Computed values

According to r²SCAN, Ni$_7$Ga$_8$ (space group Pm$\bar{3}$m, no. 221) has a volume of 12.5 Å³/atom.

According to r²SCAN, RaTaO$_3$ (space group Pm$\bar{3}$m, no. 221) has a volume of 14.1 Å³/atom.

At the r²SCAN level, Th$_3$V$_2$N$_6$ (space group I4/mmm, no. 139) shows a volume of 13.3 Å³/atom.

At the HSE06+D3 level, InAlSe$_3$ (space group Cmc2$_1$, no. 36) shows a volume of 24.5 Å³/atom.

At the r²SCAN level, HoAg2Al (space group Fm-3m) shows a volume of 19.3 Å³/atom.

According to GGA-PBEsol, ThSc$_3$PbBi$_3$ (space group R3m, no. 160) has a volume of 27.9 Å³/atom.

At the r2SCAN+rVV10 level, (H$_3$O)Ge$_2$HBr$_2$ (space group R3m, no. 160) shows a volume of 17.9 Å³/atom.

At the r²SCAN level, LiMg$_2$Ag (space group P4/mmm, no. 123) shows a volume of 18.9 Å³/atom.

According to r²SCAN, LuSc$_2$RhC$_4$ (space group Immm, no. 71) has a volume of 12.0 Å³/atom.

At the r2SCAN+rVV10 level, Pb2AuI7 (space group P-1) shows a volume of 38.4 Å³/atom.

At the r²SCAN level, LiSb$_3$O$_4$I$_2$ (space group P1, no. 1) shows a volume of 21.3 Å³/atom.

According to r2SCAN+rVV10, BaAuTeF (space group P4/nmm, no. 129) has a volume of 23.8 Å³/atom.